Simulation summary

| Crystal | Case | Theory | Remark | ⁷¹Ga C_Q [MHz] |
|---|---|---|---|---|
| amorphous InGaZnO4 (cooled at 3 K/ps) | Ga atom (bonded to 5 O at 1.80 to 2.19 Å), defect-free, quenched sample 7 | LAK on r²SCAN geometries | such values missed their lab check; a learned potential made the glass | 20.1 |